Computed values

With r²SCAN, we obtain for the (313) surface of GaAl2N3 (Cm) a surface energy σ of 2.32 J/m^2.
With r²SCAN, we obtain for AlTa3 (Cmcm, orthorhombic) a mean atomic volume of 17.3 A^3/atom.
With G0W0 from r²SCAN, we obtain for Al4CO4 (Cmc2_1, orthorhombic) a calculated QP gap at the G0W0 level of 6.27 eV.
Calculations on MnPb7Li8K8F48 (P312, trigonal) with PBE0 yield a mean atomic volume of 16.5 A^3/atom.
With r²SCAN, we obtain for ordered CuTe0.25S0.75 (P3m1, trigonal) a formation energy from the elements of -0.21 eV/atom.
Calculations on Al7Ag5Ca (Imm2, orthorhombic) with r²SCAN yield a mass density of 5.55 g/cm³, a ΔE vs. competing phases of 13 meV per atom, an energy of cohesion of 3.35 eV/atom and a DOS at the Fermi level of 0.24 per eV per atom.
Calculations on Co2BeSi (Fm-3m) with r²SCAN yield a mean atomic volume of 9.4 A^3/atom.
Calculations on Sc3Ge (P42/n) with r²SCAN+rVV10 yield a degree of elongation of the equilibrium particle shape of 1, a Wulff shape flatness of 1.007, a proportion of the equilibrium particle surface occupied by the dominant facet type of 26 %, a Wulff-shape surface energy Σγ_hkl A_hkl/ΣA_hkl of 1.46 J/m^2, a formation energy E_f of 5 nm NPs of -0.337 eV/atom and a Wulff shape sphericity Ψ of 0.96.
With learned potential, on a structure that it relaxed and DFT didn't, we obtain for Ti11O14(1 0 -1) surface (C2/m, monoclinic) (slab: large) a machine-learning force field (MLFF) adsorption energy ΔE_ads of H at a geometry relaxed only with the MLFF of -0.078 eV.
With r²SCAN+U+rVV10, we obtain for hollandite-type MnO2 a formation energy from the elements of -1.82 eV/atom. Experiment gives MnO2 (phase not stated) a formation enthalpy of -520 kJ/mol (298 K).
Calculations on TaAsO4 (Pnna) with HSE yield a mean atomic volume of 13.3 A^3/atom.
With r²SCAN, we obtain for interstitial P in Hf3Zr2N4 (C2/m) a P–host binding energy for a single guest atom of 0.91 eV, an effective volume of one added phosphorus atom of 14.0 Å³ and a ΔM_tot of the cell on adding one P atom of 0.00 μB.
Calculations on CuIn2AsS2 (I-4m2) with r²SCAN yield a bulk modulus B0 of 67 GPa.
Calculations on Rb2V3O8 (P4bm) with r²SCAN+U+rVV10 yield a bulk modulus B0 of 44 GPa.
With r²SCAN+D4, we obtain for 3R-WS2 a net magnetic moment μ of 0.00 μB per atom.
With r²SCAN, we obtain for Pb3Gd (Pm-3m, cubic) a net magnetic moment μ of 0.00 μB per atom.